Calculated properties

Calculations on *Rh(C2H4) → *Rh + *C2H4 on Rh(100) with optB88-vdW//rev-vdW-DF2 (remark: the same calculation in rev-vdW-DF2 missed its lab check; an earlier saddle may be higher) yield an intrinsic activation energy of the surface step, from the adsorbed reactant of 0.38 eV. With r²SCAN+rVV10//rev-vdW-DF2, we obtain for the reaction ScBr3* + Si* → ScBr2* + SiBr* on Sc/Si-terminated ScSi(010) (axes c < a < b) (remark: this method puts whole depositions too far uphill; an adsorbate has partly split) a reaction energy at infinite separation of the adsorbed species of 1.72 eV. Calculations on the N PKA in gallium nitride (P63mc, hexagonal) (hexagonal wurtzite lattice, struck atom bound to 4 gallium atoms, cell of 192 atoms at 0 K, a single 42.8 eV recoil in the [-0.79 -0.21 1 -0.34] direction, 40° from heading straight for a bonded atom, initial line of flight missing the gallium atom 1.5 Å ahead by 1.2 Å) with r²SCAN molecular dynamics yield a recoil atom displacement after 25.83 fs of 3.09 Å, a recoil atom displacement after 39.42 fs of 2.84 Å, a recoil atom displacement after 58.09 fs of 3.51 Å, a recoil atom displacement after 87.38 fs of 3.88 Å, a recoil atom displacement after 129.49 fs of 3.75 Å and a recoil atom displacement after 195.67 fs of 2.90 Å. With HSE06, we obtain for interstitial H near the interface of SiO2 on 4H-SiC(1-100) (1.8 Å into the amorphous SiO2 from interface 2, bonded to 1 O at charge +1, bonded to 1 C at charge -1, Fermi level at the VBM of 4H-SiC, against H2 molecules) (remark: one site in one model; the H stays a proton, with its electrons on the stack's own atoms; not checked against measurements) a formation energy of the defect with charge q = 0 of -0.02 eV. With HSE06, we obtain for a vacancy–N defect pair (VAl–NO) in theta-alumina (q = -3, S = 1/2, Al site (4 O neighbors, d_avg = 1.77 Å) and O site (3 Al neighbors, d_avg = 1.83 Å), near-Cs symmetry) a net unpaired spin on all aluminum atoms combined of 0.00 electrons, a net unpaired spin on all nitrogen atoms combined of 0.90 electrons and a net unpaired spin on all oxygen atoms combined of 0.10 electrons. Calculations on a Ti–Ca defect pair (TiGa–CaGa) in monoclinic gallium oxide (charge +1, spin 1/2, on the Ga site with 6 O at a mean 2.00 Å and the Ga site with 6 O at a mean 2.00 Å, about C1 symmetry, nucleus: Ga with 6 O at 1.93 to 2.07 Å, 2.07 Å from the atom with the most spin) with HSE06 (remark: the isotropic part lacks core polarization) yield a ⁶⁹Ga isotropic hyperfine coupling of -43.8 MHz and a Ga-69 dipolar hyperfine constant A_dip (A∥ = A_iso + 2A_dip) of -0.56 MHz. Calculations on interstitial Ta in GaAlSb2 (P-4m2) (an ordered alloy) with DD-RSH-CAM (remark: a lower state may be missing; this method missed its lab check on levels) yield a photoluminescence linewidth at 300 K for recombination of a conduction-band electron with the defect in charge state +2 of 0.17 eV. With LDA on r²SCAN+rVV10 geometries, we obtain for the W(110)/Al0.67Sc0.33N(0001)/Pt(111) capacitor, listed top to bottom, with wurtzite Al0.67Sc0.33N, short-circuited (8 cation planes thick, ordered alloy with zigzag chains of the rarer cation, fcc Pt and bcc W strained to fit the film, abrupt single-domain model, at the bottom electrode) (remark: the same calculation in r2SCAN+rVV10 missed its lab check; an electrode reconstructed; includes any change in the interface's bonding) a ferroelectric modulation of the electron barrier height (polarisation away from minus towards the electrode) of -0.38 eV. Calculations on a Zn atom (bonded to 5 O at 1.90 to 2.33 Å) in amorphous oxide with a metal composition of In:Ga:Zn = 3:2:1 (sample 6, generated by quenching, no defect introduced) with LAK on r²SCAN geometries (remark: such values missed their lab check; a learned potential made the glass) yield a ⁶⁷Zn quadrupolar coupling constant C_Q of 22.9 MHz. Calculations on the TaH3(CH3O)2···SiH3OCH3 product complex formed by gas-phase ligand exchange between TaH2(CH3O)3 and SiH4 (singlet state) with PW6B95-D3(BJ)//ωB97X-D3(BJ) (remark: not checked against measurements) yield a 298 K enthalpy referenced to the isolated reactants of 18.4 kJ/mol. With harmonic transition-state theory on RPBE//rev-vdW-DF2, we obtain for the splitting of adsorbed H2 into 2 adsorbed hydrogen atoms on the ruthenium (0001) surface carrying 5.9 C2H5 species per square nanometer (surface cell area 1.02 nm²) (remark: any barrier to entering the layer is left out; no saddle, as the path falls straight to the products) a common logarithm of the reaction probability per surface collision from the gas phase at 300 °C, layer blocking not included of -2.8. With HISS, we obtain for an O–O defect pair (O_i–O_i) in β-silicon nitride (total spin moment of 0 μB in the -2 charge state and 1 μB in the -3 charge state, with a metastable structure in the -2 charge state) (remark: a lower electronic state was found; one charge is never the lowest (negative U); the pair isn't bound at some charges; other motions may carry the capture; from an extrapolated curve; such barriers missed their lab check, and real ones can be far lower) a Marcus activation energy for hole capture by the defect in charge state -3 of 0.00 eV.